{"formula": "In3GaAl2P6", "sg": "Pm, no. 6", "case": "neutral P vacancy (VP) (site 2 of 6), 24-atom cell", "xc": "TM", "remark": "doubtful", "net μ_spin per cell [μ_B]": 0.341, "largest atomic spin magnetic moment [μ_B]": 0.047}
{"formula": "AsNbO4", "sg": "Pc", "case": "Cl substituting for O (site 3 of 4), 1 in 16", "xc": "PBEsol", "net μ_spin per cell [μ_B]": 1, "largest atomic spin magnetic moment [μ_B]": 0.348}
{"formula": "InCrO2", "sg": "R-3m", "case": "Mg substituting for Cr, 1 in 7", "xc": "r2SCAN", "remark": "doubtful: the moment doesn't fit the electron count, so bands are partly filled on this k-mesh", "net μ_spin per cell [μ_B]": 17.35, "largest atomic spin magnetic moment [μ_B]": 2.522}
{"formula": "hexagonal yttrium(III) oxide", "sg": "P-3m1, no. 164", "case": "Y-site W (WY), 1 in 18", "xc": "TASK", "net μ_spin per cell [μ_B]": 3, "largest atomic spin magnetic moment [μ_B]": 2.307}
{"formula": "CaLaAsSe", "sg": "R3m, no. 160", "case": "neutral Ca vacancy (VCa), 28-atom cell", "xc": "PBEsol+SOC", "remark": "doubtful: the moment doesn't fit the electron count, so bands are partly filled on this k-mesh", "net μ_spin per cell [μ_B]": 1.775, "largest atomic spin magnetic moment [μ_B]": 0.174, "max. abs. orbital moment on a single atom [μ_B]": 0.017}
{"formula": "ZnC2O4", "sg": "P21/c", "case": "Ag substituting for Zn, 1 in 4", "xc": "LDA", "net μ_spin per cell [μ_B]": 1, "largest atomic spin magnetic moment [μ_B]": 0.450}
{"formula": "Na2SrSnI6", "sg": "R3, no. 146", "case": "neutral Na vacancy (VNa) (site 1 of 2), 40-atom cell", "xc": "BEEF-vdW", "net μ_spin per cell [μ_B]": 0.998, "largest atomic spin magnetic moment [μ_B]": 0.052}
{"formula": "Rb4IrO4", "sg": "I4/m, no. 87", "case": "neutral interstitial O (O_{i}), 36-atom cell", "xc": "TASK", "remark": "not the ground state", "net μ_spin per cell [μ_B]": 12, "largest atomic spin magnetic moment [μ_B]": 1.749}
{"formula": "Ge8S3Se3Te2", "sg": "Cm, no. 8", "case": "Ge-site Al (AlGe) (site 2 of 6), 1 in 16", "xc": "r2SCAN+rVV10", "net μ_spin per cell [μ_B]": 1, "largest atomic spin magnetic moment [μ_B]": 0.243}
{"formula": "TiAuAl", "sg": "F-43m, no. 216", "case": "Ti-site Sc (ScTi), 1 in 8", "xc": "PBEsol", "net μ_spin per cell [μ_B]": 1, "largest atomic spin magnetic moment [μ_B]": 0.085}
{"formula": "Sr3V2AsO7", "sg": "Cm", "case": "far pair", "xc": "vdW-DF-cx", "remark": "doubtful: the moment doesn't fit the electron count, so bands are partly filled on this k-mesh", "net μ_spin per cell [μ_B]": 1.503, "largest atomic spin magnetic moment [μ_B]": 0.675}
{"formula": "IrRh3", "sg": "I4/mmm, no. 139", "case": "Rh-site Mn (MnRh) (site 1 of 2), 1 in 24", "xc": "PBEsol", "remark": "doubtful", "net μ_spin per cell [μ_B]": 3.123}
{"formula": "NbTeBr3", "sg": "P2/c, no. 13", "case": "Te-site As (AsTe), 1 in 8", "xc": "r2SCAN+D3(BJ)", "net μ_spin per cell [μ_B]": 1, "largest atomic spin magnetic moment [μ_B]": 0.361}
{"formula": "manganese ditelluride", "sg": "P-3m1, no. 164", "case": "Mn-site vanadium, 1 in 9", "xc": "HSE03", "remark": "doubtful: the k-mesh, or the interpolation on it, may be too coarse", "net μ_spin per cell [μ_B]": 27.31}
{"formula": "Ba2P7Br", "sg": "P2_1/m, no. 11", "case": "neutral P vacancy (VP) (site 5 of 5), 40-atom cell", "xc": "vdW-DF2", "net μ_spin per cell [μ_B]": 1, "largest atomic spin magnetic moment [μ_B]": 0.309}
{"formula": "In2Al4As3Sb3", "sg": "P3m1, no. 156", "case": "neutral Al-on-Sb antisite (AlSb) (site 2 of 3), 48-atom cell", "xc": "PBEsol", "remark": "doubtful", "net μ_spin per cell [μ_B]": 0.127, "largest atomic spin magnetic moment [μ_B]": 0.015}
{"formula": "Al4PAs3", "sg": "I-42m", "case": "neutral Al-on-P antisite, 64-atom cell", "xc": "r2SCAN", "net μ_spin per cell [μ_B]": 2, "largest atomic spin magnetic moment [μ_B]": 0.352}
{"formula": "W2Mo2STe7", "sg": "P1", "case": "Bi substituting for Te (site 6 of 7), 1 in 14", "xc": "optB88-vdW", "remark": "doubtful: the moment doesn't fit the electron count, so bands are partly filled on this k-mesh", "net μ_spin per cell [μ_B]": 0.605, "largest atomic spin magnetic moment [μ_B]": 0.122}
{"formula": "V2Si2O7", "sg": "Fd-3m, no. 227", "case": "O-site Cl (Cl_{O}) (next to 2 Si), 1 in 28", "xc": "r2SCAN+D3(BJ)-ATM", "net μ_spin per cell [μ_B]": 17, "largest atomic spin magnetic moment [μ_B]": 1.825}
{"formula": "AcTlI", "case": "neutral I vacancy (VI) in a sheet, 24-atom cell", "xc": "r2SCAN", "net μ_spin per cell [μ_B]": 1, "largest atomic spin magnetic moment [μ_B]": 0.062}
{"formula": "Ba2SiO2S2", "sg": "P2_1/m, no. 11", "case": "S-site As (AsS) (5-fold site), 1 in 8", "xc": "MN15-L", "net μ_spin per cell [μ_B]": 1, "largest atomic spin magnetic moment [μ_B]": 0.400}
{"formula": "WVS3Se", "sg": "Imm2, no. 44", "case": "neutral W vacancy (Vac_{W}), 24-atom cell", "xc": "HSE06+D3(BJ)", "net μ_spin per cell [μ_B]": 4, "largest atomic spin magnetic moment [μ_B]": 1.169}
{"formula": "scheelite-type yttrium vanadate", "sg": "I4_1/a, no. 88", "case": "O-site P (P_{O}), 1 in 16", "xc": "r2SCAN", "net μ_spin per cell [μ_B]": 1, "largest atomic spin magnetic moment [μ_B]": 0.368}
{"formula": "Mg15Co", "sg": "P-6m2, no. 187", "case": "Mg-site Li (LiMg) (site 5 of 5), 1 in 45", "xc": "r2SCAN", "remark": "doubtful", "net μ_spin per cell [μ_B]": 5.436}
{"formula": "Mn2Cl2BrI", "sg": "Cm", "case": "neutral Br-on-I antisite, 24-atom cell", "xc": "rVV10", "net μ_spin per cell [μ_B]": 0.000, "largest atomic spin magnetic moment [μ_B]": 4.479}
{"formula": "Na3Tl2Br5", "sg": "C2/m, no. 12", "case": "neutral Br vacancy (VBr) (6-fold site), 30-atom cell", "xc": "BEEF-vdW", "net μ_spin per cell [μ_B]": 1, "largest atomic spin magnetic moment [μ_B]": 0.076}
{"formula": "InGaP2", "sg": "R3m, no. 160", "case": "neutral P-on-In antisite (PIn) (site 1 of 4), 48-atom cell", "xc": "PBEsol", "remark": "doubtful", "net μ_spin per cell [μ_B]": 0.125, "largest atomic spin magnetic moment [μ_B]": 0.038}
{"formula": "InGa2AlSe4", "sg": "P3m1, no. 156", "case": "Al-site Zn (ZnAl) (next to 1 In and 3 Se), 1 in 6", "xc": "r2SCAN+rVV10", "remark": "doubtful", "net μ_spin per cell [μ_B]": 0.125, "largest atomic spin magnetic moment [μ_B]": 0.014}
{"formula": "α-trizinc divanadate", "case": "Zn-site Ti (Ti_{Zn}) (site 2 of 2), 1 in 6", "xc": "PBEsol", "net μ_spin per cell [μ_B]": 2, "largest atomic spin magnetic moment [μ_B]": 0.468}
{"formula": "AlNbO4", "sg": "I41md", "case": "Ge substituting for Al, 1 in 6", "xc": "PBEsol", "remark": "doubtful", "net μ_spin per cell [μ_B]": 0.341, "largest atomic spin magnetic moment [μ_B]": 0.079}
{"formula": "stannite Cu2HgGeS4", "sg": "I-42m", "case": "Si substituting for Hg, 1 in 4", "xc": "r2SCAN", "remark": "doubtful: the moment doesn't fit the electron count, so bands are partly filled on this k-mesh", "net μ_spin per cell [μ_B]": 0.667, "largest atomic spin magnetic moment [μ_B]": 0.064}
{"formula": "MoPt4Ni3", "sg": "C2/m", "case": "Co substituting for Ni (next to 4 Mo and 8 Pt), 1 in 12", "xc": "r2SCAN", "remark": "doubtful", "net μ_spin per cell [μ_B]": 13.28}